Formula & Symmetry & Case & Theory & Result \\
\hline
C$_3$H$_9$ClSn & #11 & - & r²SCAN+rVV10+SOC & volume per atom 11.4 Å³ per atom \\
ZnGaAsS & #160 & +1.6% (0001) biaxial strain & r2SCAN meta-GGA & strain energy 5.463 meV/atom; direction-averaged in-plane stress σ$_{ip}$ (positive for tension) 2.505 GPa \\
LaRu2Zn2C & P4/mmm & - & vdW-DF-cx & DOS within ~0.2 eV of E$_F$ 0.484 states/eV per atom; G$_{Hill}$ 94.25 GPa; aggregate Young's modulus Y (VRH) 237.7 GPa; stiffness matrix element C11 365.0 GPa; stiffness matrix element C12 98.96 GPa; stiffness matrix element C13 84.38 GPa \\
Sr$_2$TeSe$_2$ & #139 & pressurized to 2 GPa & AM05 & conduction-band effective mass 0.31 m_e \\